Simulation summary

Compound  Symmetry  Functional  Volume [Å^3/atom]
Y3Cu  P4/mmm  MACE-MPA-0 (machine-learned potential)  26.9
TiV2Ta3Ge3  Amm2  optPBE-vdW  15.9